DFT results

1. amorphous In-Ga oxide (In:Ga = 2:1), In atom (neighbours O at 2.16, 2.19, 2.24, 2.24 and 2.29 Å; H at 1.89 Å; nearest metal In at 3.29 Å; 1.89 Å from the defect) at an O vacancy holding one H (charge +1; as H on metal; the missing O was bonded to 4 In; nearest metals In at 2.0 Å, In at 2.2 Å, In at 2.3 Å, In at 2.6 Å and In at 3.6 Å): HSE06 ΔSCF on r2SCAN geometries (remark: not checked against measurements; a learned potential made the glass; without the cell's charged background, about 0.2 eV higher per unit of positive charge) In 3d chemical shift in binding energy, referenced to the average of all In sites in the defect-free film 0.08 eV